Simulation summary

Formula, Space group, System, Method, Result
Ag6AlMg5, C2/m, "neutral aluminum-on-silver antisite (next to 6 Ag, 1 Al and 7 Mg), 24-site supercell, all Δμ = 0 relative to the elemental phases", r2SCAN+D3(BJ)-ATM, formation energy E_f 0.68 eV
Ba3Ge2Si2, Immm, -, optB88-vdW, N(E) within ~0.4 eV of E_F 0.539 states/eV per atom